Crystal & Symmetry & Functional & Remark & Highest phonon wavenumber at q = 0 (without LO–TO splitting) [cm-1] \\
\hline
BaCaHf$_2$O$_6$ & Pmm2 & DFT-PBE & without LO-TO splitting & 753 \\